crystal; space group; case; functional; result
GaPtV; Cmcm; tungsten substitutional on vanadium, site fraction 1/8; r2SCAN+rVV10; "DOS near EF (about ±0.4 eV) 0.607 states/eV per atom; spin polarization near EF 2.97 %; net magnetic moment of the simulation cell (spin only) 0.783 μ_B; maximum site-projected spin moment 2.117 μ_B"
LaBiO3; Pnma; (100) surface, 6.5 Å film; BEEF-vdW; ionisation energy 5.7 eV
(010)-oriented HgPb2S2I2 surface; C2/m; 11.1 Å thick film; PBEsol; electron affinity χ 3.6 eV
α-TeO2; -; tungsten substitutional on tellurium, site fraction 1/8; r2SCAN+rVV10; net magnetic moment of the simulation cell (spin only) 2 μ_B
Zn2CdS2Te; Imm2; phosphorus substitutional on tellurium, site fraction 1/5; r2SCAN+D4; substitutional energy 1.0 eV
In2AgNi3; P-6m2; neutral silver-on-nickel antisite defect, cell size N_atoms = 36; PBEsol; DOS near EF (about ±0.4 eV) 0.672 states/eV per atom
WTaTi3C5; R3m; -; SOGGA11; DOS near EF (about ±0.4 eV) 0.299 states/eV per atom
Pd6CaAs4; P-6m2; -; PBEsol; DOS near EF (about ±0.4 eV) 0.529 states/eV per atom
(100)-oriented GaIn2Te3 surface; I4/mmm; 6.4 Å thick film; r²SCAN; "average nearest-neighbour interatomic distance 2.845 Å; geometric slab thickness excluding atomic radii 4.577 Å; shortest interatomic distance d_min 2.608 Å"
ordered Hf0.5Zr0.5Pd2In; P-6m2; -; rev-vdW-DF2; DOS near EF (about ±0.2 eV) 0.603 states/eV per atom
La4Sr3O9; R3; neutral strontium-on-lanthanum antisite defect (site 2 of 4), relative to the pure elements, supercell of 32 atoms; MACE-MPA-0 (machine-learned potential); energy of formation 2.5 eV
TaHf3Se4Te4; Cm; two-dimensional (2D) nanosheet, 2-layer stack; rev-vdW-DF2; workfunction 4.9 eV
Ir2Fe; P-3m1; -; r²SCAN; total magnetic moment per atom 1.0 Bohr magnetons per atom
InPt4Hf; P21/m; iron substitutional on platinum (next to 3 Hf, 1 In and 8 Pt), site fraction 1/16; r²SCAN; "lattice constant a 3.923 Å; lattice parameter b 5.588 Å; cell parameter along the c axis 9.791 Å; doped-site bond distance d_avg, averaged over the 12 nearest neighbours 2.805 Å; volume change per atom -0.401 %"
Mg6GaSn; P4/mmm; Al substituting for Sn, 1 in 8; r²SCAN; DOS near EF (about ±0.4 eV) 0.343 states/eV per atom
(0001)-oriented RhIr2 surface; P-3m1; 6.6 Å thick film; TM; calculated bandgap 0.0 eV